Calculated properties

P_Si in Cu2MgSiSe2S2 (Fmm2, orthorhombic) (growth conditions most conducive to defect formation) was studied in r²SCAN with HSE06 band edges, where its formation energy with Fermi level in mid gap equals 1.84 eV.
Within DFT-HSE06, Ti_Ta in Li8TaNb7O24 (R3, rhombohedral) (remark: further charges may be stable) is found to have a transition level above valence band (+3/+2) of 1.25 eV, a transition level below conduction band (+3/+2) of 3.88 eV, a transition level above valence band (+2/-1) of 1.36 eV and a transition level below conduction band (+2/-1) of 3.77 eV.
Within r²SCAN+rVV10 with HSE06 band edges, O_N in AgC3N2H6S (P-1, triclinic) (Wyckoff position 2i (0.4, 0.26, 0.93), chemical potentials set by the decomposition products) (remark: further charges may be stable) is found to have a formation energy with Fermi level at valence band top (charge +1) of -0.43 eV, a formation energy with Fermi level at valence band top (charge 0) of 1.82 eV and a formation energy with Fermi level at valence band top (charge -1) of 4.04 eV.
Within r²SCAN with HSE06 band edges, H_i in Pb4O(BO3)(PO4) (P2_1/c, monoclinic) (growth conditions most conducive to defect formation) is found to have a formation energy with Fermi level at valence band top (charge +1) of -1.35 eV and a formation energy with Fermi level at valence band top (charge -1) of 3.75 eV.